With DFT-r2SCAN, we obtain for a C interstitial (C_i) in sapphire (alumina) (in the most stable geometry along its diffusion pathway) (remark: not checked against measurements) a defect relaxation volume in charge state -2 at E_F = E_VBM of 15.1 Å^3 and a relaxation volume in charge state -2 with the Fermi level at the conduction band minimum of -0.8 Å^3.
With DD-r²SCAN, we obtain for a carbon divacancy (V_C–V_C) in 4H-silicon carbide (ground-state configuration in each charge state) (remark: not checked against measurements) a defect relaxation volume in charge state +2 at E_F = E_VBM of -1.8 Å^3, a relaxation volume in charge state +2 with the Fermi level at the conduction band minimum of -0.8 Å^3, a gradient of formation energy against tensile biaxial strain, (001) plane, charge +2, p-type limit (E_F at VBM) of 231 meV/%, a dE_f/dε for uniaxial stress ∥ [100] (ε > 0 in tension, q = +2, E_F = E_VBM, min. over orientations) of 36 meV/% and a max ∂E_form/∂ε for [100] uniaxial stress, tension positive, maximum taken over orientations, charge state q = +2, ε_F = VBM of 120 meV/%.